At the PBEsol level, a film with its surfaces parallel to the (10-10) planes of chromium antimonide (ca. 10 Å thick, outermost antimony exchanged for phosphorus) shows a mean density of states in a window of roughly ±0.2 eV centred on EF of 0.526 states/eV per atom, a spin polarisation of the electronic states near the Fermi level of 68.98 % and a highest spin moment of any atom of 3.666 Bohr magnetons.
According to WC, a (100) film of ZrTiSi2 (about 8 Å thick (on the ordered crystal's own axes), with Nb for the outermost Ti) has a mean density of states in a window of roughly ±0.2 eV centred on EF of 0.660 states/eV per atom.
At the r²SCAN level, the (100) facet of Al2NiPt (P21, #4) (14.2 Å thin film) shows a mean density of states in a window of roughly ±0.2 eV centred on EF of 0.252 states/eV per atom.
At the LDA level, a film with its surfaces parallel to the (010) planes of nickel germanide (ca. 10 Å thick, outermost nickel exchanged for cobalt) shows a mean density of states in a window of roughly ±0.2 eV centred on EF of 0.585 states/eV per atom, a spin polarisation of the electronic states near the Fermi level of -11.56 % and a highest spin moment of any atom of 0.163 Bohr magnetons.
At the PBE+rVV10L level, a 2D sheet of NbSSe (Pm, #6) (2-layer stack) shows a mean density of states in a window of roughly ±0.2 eV centred on EF of 0.776 states/eV per atom.
According to LDA, the (0001) surface of alpha-Fe2O3 (R-3c) (8.8 Å film) has a mean density of states in a window of roughly ±0.2 eV centred on EF of 1.115 states/eV per atom, a spin polarisation of the electronic states near the Fermi level of -50.35 % and a highest spin moment of any atom of 3.390 Bohr magnetons.
According to PBEsol, the (100) facet of PdCo3 (Imm2, #44) (7.7 Å thin film) has a mean density of states in a window of roughly ±0.2 eV centred on EF of 1.085 states/eV per atom, a spin polarisation of the electronic states near the Fermi level of -82.47 % and a highest spin moment of any atom of 2.015 Bohr magnetons.
According to PBEsol, the (100) facet of B27 titanium monosilicide (9.7 Å thin film) has a mean density of states in a window of roughly ±0.2 eV centred on EF of 0.566 states/eV per atom.
At the PBEsol level, bcc iron shows a mean density of states in a window of roughly ±0.2 eV centred on EF of 0.951 states/eV per atom, an average Fermi velocity of 4.142 10⁵ m/s, a spin polarisation of the electronic states near the Fermi level of 44.73 % and a highest spin moment of any atom of 2.111 Bohr magnetons. Experiment gives Fe (Im-3m) an ordered moment of 2.18 μB (for Fe, net of 3d and 4s parts, neutron diffraction).
At the LDA level, the (11-20) surface of NbSiC2 (R3m) (9.6 Å film) shows a mean density of states in a window of roughly ±0.2 eV centred on EF of 0.341 states/eV per atom.
At the revPBE level, B1 yttrium antimonide shows a mean density of states in a window of roughly ±0.2 eV centred on EF of 0.142 states/eV per atom.
According to PBE, the (11-20) facet of MoTiC (P3m1, #156) (6.0 Å thin film) has a mean density of states in a window of roughly ±0.2 eV centred on EF of 0.864 states/eV per atom.